First-principles data

a free-standing (011) film of 8 cation layers cut from monoclinic (P21/c) ZrO2, with 3 × (O replaced by 2 F) on each face per 38 Å² cell / r2SCAN+rVV10 (remark: not checked against measurements) / mean bond length of O bound to 3 cations (at the surface): 2.09 Å / mean Bader charge of O bound to 3 cations (at the surface): -1.30 e
unsupported 8-cation-layer (011) slab cleaved from ferroelectric o-HfO2 (Pca21), polar axis c, with 1 × (O added as a peroxide) on each face per 37 Å² cell / r2SCAN+rVV10 (remark: not checked against measurements; it may have no barrier to the lower form; only metastable) / mean bond length of O bound to 3 cations (at the polarization's positive face): 2.12 Å / mean Bader charge of O bound to 3 cations (at the polarization's positive face): -1.31 e / mean bond length of peroxide O bound to 2 cations (at the polarization's positive face): 2.22 Å / mean Bader charge of peroxide O bound to 2 cations (at the polarization's positive face): -0.69 e
(100)-oriented freestanding β-Ga2O3 (C2/m) film 6 cation layers thick, indexed on a 12.2 × 3.0 × 5.8 Å cell, bare / r2SCAN+rVV10 (remark: not checked against measurements) / mean bond length of O bound to 3 cations (at the surface): 1.95 Å / mean Bader charge of O bound to 3 cations (at the surface): -1.27 e
unsupported 3-cation-layer (111) slab cleaved from ferroelectric o-Hf0.5Zr0.5O2 (Pca21), polar axis c, Hf and Zr in alternate planes, with 4 × (O replaced by 2 F) on each face per 45 Å² cell / r2SCAN+rVV10 (remark: not checked against measurements; it may have no barrier to the lower form; only metastable) / mean bond length of O bound to 3 cations (at the polarization's negative face): 2.07 Å / mean Bader charge of O bound to 3 cations (at the polarization's negative face): -1.30 e / mean bond length of O bound to 4 cations (at the polarization's negative face): 2.26 Å / mean Bader charge of O bound to 4 cations (at the polarization's negative face): -1.35 e
wurtzite ZnO (10-10) slab model (space group P63mc, 6 cation layers, no substrate), 2×1 cell, with 2 H2O taken up on each face per 34 Å² cell / r2SCAN+rVV10 (remark: not checked against measurements) / mean bond length of O bound to 3 cations (at the surface): 1.93 Å / mean Bader charge of O bound to 3 cations (at the surface): -1.26 e / mean bond length of O bound to 4 cations (at the surface): 1.98 Å / mean Bader charge of O bound to 4 cations (at the surface): -1.27 e / mean bond length of OH bound to 1 cation (at the surface): 1.93 Å / mean Bader charge of OH bound to 1 cation (at the surface): -0.68 e